Relaxed structures from a DFT study of one impact of a neutral 25 eV Ar atom on α-cristobalite SiO2(101) with 4.9 single silanols per nm², after adding 2.5 HF per nm²; incident along the normal, aimed at a point 0.1 Å from the highest Si atom, on a line that passes 0.65 Å from F 0.4 Å above the top and 0.10 Å from Si 1.1 Å below the top

They can include metastable forms, forms that only their symmetry keeps from distorting, and reference structures, such as a clean host or a free molecule. Many lattices were held, and may come from another functional. Learned potentials proposed many of the starting structures, and made any amorphous part.

A slab after an impact (4 F, 20 H, 64 O and 32 Si atoms), relaxed in r2SCAN with the first 40 atoms held:
120
Lattice="-2.0524 12.6918 0 -12.8567 0 0 0 0 23.3" pbc="T T F"
H -5.777 2.814 2
H -9.504 5.987 2
H -13.231 9.16 2
H -4.102 12.333 2
H -11.127 0.184 2.474
H -1.997 3.357 2.474
H -5.725 6.53 2.474
H -9.452 9.703 2.474
O -6.996 1.102 3.332
O -10.724 4.275 3.332
O -1.594 7.448 3.332
O -5.321 10.621 3.332
Si -6.268 2.542 3.355
Si -9.995 5.715 3.355
Si -13.722 8.888 3.355
Si -4.593 12.061 3.355
Si -10.603 0.295 3.843
O -3.59 0.518 3.774
Si -1.473 3.467 3.843
O -7.317 3.691 3.774
Si -5.201 6.64 3.843
O -11.045 6.864 3.774
Si -8.928 9.813 3.843
O -1.915 10.037 3.774
O -12.857 2.816 3.898
O -3.727 5.989 3.898
O -7.455 9.162 3.898
O -11.182 12.335 3.898
Si -7.625 0.017 4.345
O -10.474 1.84 4.29
Si -11.352 3.19 4.345
O -1.344 5.013 4.29
Si -2.223 6.363 4.345
O -5.071 8.186 4.29
Si -5.95 9.536 4.345
O -8.799 11.358 4.29
O -5.051 2.577 4.414
O -8.778 5.75 4.414
O -12.506 8.923 4.414
O -3.376 12.096 4.414
O -6.12 5.781 4.839
Si -2.065 11.248 4.846
Si -3.781 1.698 4.889
O -2.448 2.634 4.877
Si -7.466 4.905 4.85
Si -11.196 8.071 4.851
O -9.921 9.056 4.859
O -13.633 12.219 4.865
O -7.703 0.64 5.821
O -11.304 3.819 5.839
O -2.157 7.037 5.823
O -5.871 10.117 5.845
F -7.455 7.579 6.331
O -4.129 1.111 6.371
O -7.579 4.357 6.378
O -11.308 7.498 6.359
O -2.141 10.726 6.383
Si -7.846 0.66 7.417
Si -11.687 3.808 7.398
Si -2.589 6.986 7.374
Si -6.19 10.258 7.419
O -3.342 5.59 7.609
O -7.087 11.592 7.577
Si -4.874 0.5 7.69
O -12.694 10.493 7.739
O -12.44 2.426 7.751
O -5.335 3.926 7.779
Si -6.786 4.652 7.771
O -12.673 5.028 7.767
Si -10.576 7.784 7.788
O -3.561 8.217 7.773
Si -14.211 11.025 7.778
O -8.904 1.811 7.861
O -9.147 7.104 7.947
O -6.378 1.045 7.977
Si -7.548 7.508 7.982
O -10.363 9.37 8.007
O -10.477 11.967 7.979
O -6.542 6.199 8.116
O -6.91 9.024 8.149
O -4.771 10.515 8.191
O -14.116 12.592 8.157
O -10.352 3.961 8.317
O -1.298 7.115 8.341
O -2.883 3.147 8.405
Si -3.939 4.376 8.464
Si -11.242 10.634 8.468
Si -3.647 9.509 8.739
Si -12.697 1.231 8.793
Si -9.067 3.114 8.787
Si -12.88 6.248 8.808
O -7.726 3.972 8.927
O -11.577 7.176 8.92
O -2.233 10.265 8.915
O -4.017 0.858 9.02
O -1.413 1.001 9.043
Si -2.768 1.823 9.336
O -7.697 7.427 9.864
O -4.183 4.79 10.036
O -11.35 10.559 10.083
F -13.173 5.651 10.247
F -4.047 9.037 10.211
O -12.057 1.56 10.268
H -11.312 2.186 10.314
F -9.439 2.595 10.27
H -6.862 7.277 10.425
H -8.377 7.975 10.355
H -11.652 11.355 10.614
H -3.744 4.194 10.675
O -2.828 2.351 10.886
H -5.133 6.137 10.857
H -10.251 9.353 10.875
H -4.921 7.646 11.113
H -10.913 0.329 11.192
O -5.555 6.924 11.274
O -9.617 8.702 11.263
H -9.442 0.73 11.359
H -2.118 2.079 11.485
O -12.1 12.674 11.501
H -9.354 9.083 12.114
